Computed values

With HSE06, we obtain for the (112̄0) rhombohedral Cu₂NiRu surface (R3m) (6.4 Å film) (remark: doubtful: the cells may be in different spin or electronic states, so their differences needn't come from the stated change) a work function of 4.36 eV. With HSE06, we obtain for the (010) orthorhombic ScZn₂Zr surface (Cmcm) (4.7 Å film) a work function of 3.41 eV. Calculations on the (110) surface of RhZn (Pm-3m) (18.9 Å film) with r²SCAN+SOC yield a work function of 4.84 eV. With r²SCAN+rVV10, we obtain for the (110) tetragonal Pd₃Pt₅ surface (P4/mmm) (5.9 Å film) a work function of 5.51 eV. With HSE06, we obtain for the (110) tetragonal HfPd₅Sc₄ surface (P4/mmm) (9.2 Å film) a work function of 3.56 eV. Calculations on the (010) surface of HgSn3SbAs (P21/m) (6.1 Å film) with PBEsol yield a work function of 4.07 eV. With r2SCAN, we obtain for the (100) orthorhombic MnRu₃ surface (Pmmn) (8.3 Å film) (remark: doubtful) a work function of 4.80 eV. With PBEsol, we obtain for the (110) tetragonal Ag₃Al₅ surface (P4/mmm) (8.1 Å film) a work function of 4.29 eV. Calculations on the (112̄0) rhombohedral GeNTi₂ surface (R3̄m) (4.5 Å film) with LDA yield a work function of 3.33 eV. With N12, we obtain for the (311) L12 Fe₃Pt surface (6.6 Å film) a work function of 4.23 eV. With HSEsol+SOC, we obtain for the (112̄0) trigonal Mo₂N₄TiV surface (P3m1) (7.0 Å film) a work function of 3.82 eV. With HSE06, we obtain for the (100) surface of Sc2Se (Pnma) (10.8 Å film) a work function of 3.48 eV. With r2SCAN, we obtain for a (010) slab of Ag₅AlLa₆ (about 8 Å thick ({110} on the underlying cubic axes), with Mg for the outermost Ag) a work function of 3.51 eV. With r²SCAN+SOC, we obtain for the (110) tetragonal ordered PdIn₀.₅Al₀.₅ surface (P4/mmm) (4.3 Å film) (remark: doubtful) a work function of 4.62 eV. With HSE06, we obtain for a (112̄0) slab of AsAuSn (about 8 Å thick (on the ordered crystal's own axes), with Ag for the outermost Au) a work function of 4.30 eV. With r²SCAN+D3(BJ), we obtain for the (010) orthorhombic Ge₃HfPd₃Sc₂ surface (Amm2) (11.6 Å film) a work function of 3.53 eV.